DFT results

DFT-LDA run on CsKAg2ZrS4 (space group P2) (remark: doubtful: it includes the strain energy of another functional's geometry) finished: mixing energy relative to K₂Ag₂ZrS₄ and Cs₂Ag₂ZrS₄ in the C222 structure = 5.129 meV atom⁻¹